Simulation summary

CdTe in F-43m, interstitial Cu at the Te core of the 30° Shockley partial, Burgers vector 1/6⟨112⟩, line along ⟨110⟩, glide plane (111), lowest core structure found, one defect per 18.5 Å of line; r2SCAN; distance between copper and its closest atom in the bulk, charge +1: 2.64 Å; q_Löwdin(Cu), bulk, defect charge +1: 0.50 e